DFT results

substitutional Ni at the Si site 4.2 Å below the Ru/Si-terminated CsCl-type RuSi(110) surface by rev-vdW-DF2 => h_Ni above the clean-surface top atomic plane -4.25 angstrom, off-center displacement of Ni 0.04 angstrom, Ni–Ru nearest-neighbour distance 2.53 angstrom, Ni–Si nearest-neighbour distance 2.86 angstrom, QTAIM charge of Ni 0.09 e, largest host-lattice atomic displacement u_max 0.06 angstrom
nickel substituted for one aluminum atom 2.7 Å beneath the aluminum-terminated (110) surface of gamma TiAl, Miller indices refer to the four-atom cell by rev-vdW-DF2 => h_Ni above the clean-surface top atomic plane -2.82 angstrom, off-center displacement of Ni 0.09 angstrom, Ni–Al nearest-neighbour distance 2.65 angstrom, Ni–Ti nearest-neighbour distance 2.79 angstrom, QTAIM charge of Ni -1.38 e, largest host-lattice atomic displacement u_max 0.15 angstrom
nickel replacing one host atom in the outermost plane of the rhodium (100) surface by rev-vdW-DF2 (remark: run without spin, though it may be magnetic) => h_Ni above the clean-surface top atomic plane -0.11 angstrom, off-center displacement of Ni 0.11 angstrom, Ni–Rh nearest-neighbour distance 2.56 angstrom, QTAIM charge of Ni 0.12 e, largest host-lattice atomic displacement u_max 0.02 angstrom
Ni in place of one Co atom 0.7 Å below the Si-terminated CoSi2(111) surface by rev-vdW-DF2 => h_Ni above the clean-surface top atomic plane -0.65 angstrom, off-center displacement of Ni 0.03 angstrom, Ni–Si nearest-neighbour distance 2.32 angstrom, QTAIM charge of Ni -0.90 e, largest host-lattice atomic displacement u_max 0.05 angstrom
substitutional Ni impurity at a lattice site 2.3 Å beneath the (111) surface of Pd by rev-vdW-DF2 (remark: magnetic, but relaxed without spin) => h_Ni above the clean-surface top atomic plane -2.29 angstrom, off-center displacement of Ni 0.03 angstrom, Ni–Pd nearest-neighbour distance 2.70 angstrom, QTAIM charge of Ni 0.30 e, largest host-lattice atomic displacement u_max 0.08 angstrom
substitutional Ni impurity at a lattice site 2.3 Å beneath the (111) surface of Pt by rev-vdW-DF2 (remark: magnetic, but relaxed without spin) => h_Ni above the clean-surface top atomic plane -2.35 angstrom, off-center displacement of Ni 0.04 angstrom, Ni–Pt nearest-neighbour distance 2.72 angstrom, QTAIM charge of Ni 0.42 e, largest host-lattice atomic displacement u_max 0.09 angstrom
substitutional Ni impurity at a lattice site 4.6 Å beneath the (110) surface of Ta by rev-vdW-DF2 => h_Ni above the clean-surface top atomic plane -4.61 angstrom, off-center displacement of Ni 0.03 angstrom, Ni–Ta nearest-neighbour distance 2.80 angstrom, QTAIM charge of Ni -0.80 e, largest host-lattice atomic displacement u_max 0.09 angstrom
one Ni-for-Si substitution 4.2 Å deep in TaSi₂(10-12) with Si termination by rev-vdW-DF2 => h_Ni above the clean-surface top atomic plane -4.08 angstrom, off-center displacement of Ni 0.08 angstrom, Ni–Si nearest-neighbour distance 2.43 angstrom, Ni–Ta nearest-neighbour distance 2.63 angstrom, QTAIM charge of Ni -0.46 e, largest host-lattice atomic displacement u_max 0.23 angstrom
Si-terminated NiSi₂(111) slab with one Ni atom substituted for Si in its uppermost atomic plane, Ni shifts off the site during geometry optimization by rev-vdW-DF2 => h_Ni above the clean-surface top atomic plane -2.17 angstrom, off-center displacement of Ni 2.17 angstrom, Ni–Si nearest-neighbour distance 2.42 angstrom, shortest distance from the Ni atom to another Ni atom 2.66 angstrom, QTAIM charge of Ni -0.14 e, largest host-lattice atomic displacement u_max 0.16 angstrom